Calculated properties

Formula  Space group  Functional  Result  expt.
Ba3Hf2KNb2O12(10-14) slab  R-3m, #166  r²SCAN+rVV10  surface energy 1.34 J/m2  -
Cd2B9N9  P2/m  r²SCAN  energy of formation -1.21 eV/atom  -
InLiS2  R-3m, #166  r²SCAN  density 4.10 g/cm³; energy above competing phases 39 meV/atom; cohesive energy 3.57 eV/atom  InLiS2 (orthorhombic, Pna21): density 3.54 g/cm³
Rb4Pd  P-3m1  r²SCAN+rVV10  net moment 0.00 μB/atom  -